Calculated properties

CdAs2 (space group Pna2_1, #33) was studied in PBEsol, where its volume per atom equals 27 Å³ per atom.
Within BEEF-vdW, LaNi6Cu6 (space group C2/m, #12) is found to have an electronic DOS in a window of about ±0.4 eV centered on the Fermi energy of 0.797 states/eV per atom.
Within HISS, Sc2V2Ge2N (space group I4/mmm, #139) (remark: doubtful: the cells may be in different spin or electronic states, so their differences needn't come from the stated change) is found to have an electronic DOS in a window of about ±0.4 eV centered on the Fermi energy of 0.450 states/eV per atom.
A neutral missing Cu atom (site 2 of 7) in Pd2Cu13 (space group P-1, #2) (30-atom supercell, Cu-rich conditions) was studied in PBEsol, where its defect formation enthalpy ΔH_f equals 1.3 eV.
A sheet of UNI (space group P4/nmm) (2 layers) was studied in HISS, where its E_vac − E_VBM equals 5.7 eV.
Within PBEsol, WMoCrC3 (space group Amm2, #38) (remark: doubtful: it relaxed to a cell whose proportions differ from the given one's by over 8%) is found to have a Debye temperature from elastic wave velocities of 770.8 K.
Sr2Ag2ZrSe5 (space group C2/m, #12) was studied in r²SCAN, where its electron effective mass m* equals 0.45 m_0.
The (001) surface of LaPd4Ge2 (space group P42/mnm) (3.9 Å film) was studied in WC (remark: doubtful: it includes the strain energy of another functional's geometry), where its specific surface energy equals 1.5 J m-2.